methylated amorphous SiO2 (a model of SiOCH), with 2.8 Si-CH3 and 1.4 OH per nm², reaction [C2H3O2]* + Ta(NMe2)5 → NMe2* + [C2H3O2]Ta(NMe2)4 (Ta(NMe2)5 = pentakis(dimethylamido)tantalum) at a full inhibitor layer of acetic acid (bound by AcOH + OH* → C2H3O2* + H2O; 0.7 per nm²), 1.45 nm² cell, gas at 10 Pa | transition-state theory on optB88-vdW//r2SCAN+rVV10 (remark: not checked against measurements; one patch of a glass that a learned potential made; the slab may have a lower form; with estimated vibrations) | common logarithm of the forward reaction rate coefficient (per second, from the adsorbed state) at 250 °C -5.9
amorphous Al2O3 with 7.2 OH/nm², reaction O-H* + HfCp2Me2 → O-Hf(C5H5)Me2* + CpH (HfCp2Me2 = bis(cyclopentadienyl)dimethylhafnium), surface cell area 1.11 nm², p = 10 Pa | transition-state theory on ωB97M-V//r2SCAN+rVV10 (remark: r2SCAN+rVV10 missed its lab check on sticking probabilities; a lower path may exist; includes a surface proton's move; one patch of a glass that a learned potential made; the slab has a lower form; with estimated vibrations) | common logarithm of the forward reaction rate coefficient (per second, from the adsorbed state) at 250 °C 4.3
amorphous Si3N4 with 4.3×10¹⁴ cm⁻² NH2 and 4.3×10¹⁴ cm⁻² NH, reaction N-[C6H12BO2]* + MoO2Cl2 → N-MoOCl2(O[C6H12BO2])* at a full inhibitor layer of pinacolborane (bound by HBpin + H* → BC6H12O2* + H2; 1.7 per nm²), surface cell area 1.16 nm², p = 10 Pa | transition-state theory on rev-vdW-DF2//r2SCAN+rVV10 (remark: not checked against measurements; its edge-sharing tetrahedra may be unusually reactive; one patch of a glass that a learned potential made; the slab has a lower form; with estimated vibrations) | common logarithm of the forward reaction rate coefficient (per second, from the adsorbed state) at 400 °C 2.1
amorphous HfO2 with 6.7 OH/nm², reaction O-H* + HfI4 → O-HfI3* + HI at a full inhibitor layer of butylphosphonic acid (bound by BuPO3H2 + OH* → PC4H10O3* + H2O; 3.3 per nm²), less one molecule per cell,, surface cell area 1.19 nm², p = 10 Pa | transition-state theory on rev-vdW-DF2//r2SCAN+rVV10 (remark: not checked against measurements; from a constrained structure, not a true saddle; one patch of a glass that a learned potential made; the products lie above the transition state; with estimated vibrations) | common logarithm of the forward reaction rate coefficient (per second, from the adsorbed state) at 250 °C 3.8